Simulation summary

1. InGaAs2 [Amm2]: GGA-PBEsol volume 21.1 Å³ per atom
2. hexagonal IrHfGe [#186], (11-20) slab, thickness t = 10.6 Å: MS-B86bl (remark: doubtful: the cells may differ in a second way, such as a distortion that only some of them made, so their differences needn't come from the stated change) density of states within about 0.2 eV of the Fermi level 0.311 states/eV per atom
3. cubic MnRbFrF6 [#216]: r²SCAN net magnetic moment 0.33 μB per atom
4. orthorhombic InSbSe3 [#36], ultrathin sheet, 2-layer stack: r2SCAN+D3(BJ) mean electron effective mass 0.31 electron masses